Q: What does r2SCAN with hybrid band edges give for 4H-SiC with an a-Zr0.6Si0.4O1.45N0.36 overlayer (remark: a learned potential made the glass; this method failed a lab check: barrier for electrons)?
A: The electron barrier is 0.931 eV.

Q: What does r2SCAN+rVV10 give for Ir(001) bonded to rock salt-structured KBr(001) (remark: this method failed a lab check: a work of adhesion's change between two substrates)?
A: The work of separation is 0.61 J/m², the work of adhesion (at most twice the metal's surface energy) is 0.61 J/m² and the contact angle is 146 degrees.

Q: What does r2SCAN+rVV10 give for Ti(10-11) grown on ZnSe(110) (remark: this method failed a lab check: work of separation)?
A: The work of separation is 2.37 J/m².

Q: What does HSE06 give for Te impurity at the P site of the TiN(001)/InP(001) heterointerface (areal density 1.43 × 10¹⁴ cm⁻²) (remark: the Fermi level reaches a band edge; a lone dopant may differ; an idealized interface; the same calculation in r2SCAN failed its lab check on Si and Ge)?
A: The electron barrier is 0.32 eV and the hole barrier is 1.03 eV.

Q: What does r2SCAN+rVV10 with HSE06 band edges give for a CrO2(110)/InN(11-20) stack (remark: this method failed a lab check: a barrier's change between two metals on one substrate)?
A: The electron barrier is -0.12 eV and the hole barrier is 0.80 eV.

Q: What does r2SCAN+rVV10 give for Ca(110) grown on monoclinic Al2O3(100) (remark: this method failed a lab check: work of separation)?
A: The work of separation is 0.57 J/m².

Q: What does r2SCAN+rVV10 give for Mg3P2(110) grown on KTbS2(10-14)?
A: The work of separation is 0.86 J/m², the shortest distance across is 2.50 Å and the interface dipole is 1.17 eV.

Task: estimate the r2SCAN+rVV10 result for Si2N2O(110) grown on BaSb2O6(10-11).
Answer: work of separation 1.71 J/m², shortest distance across 1.70 Å and interface dipole 1.38 eV